At the DFT-PBEsol level, Cu<sub>2</sub>InGaO<sub>4</sub> [P-3m1] (+0.5% strain applied along the [0001] axis) (remark: without LO-TO splitting) shows a maximum zone-center phonon frequency (no LO-TO splitting) of 716 1/cm. According to WC, Ag2Cd [I4/mmm] (+0.75% biaxial strain in the (001) plane) has a theoretical electronic band gap of 0.0 eV.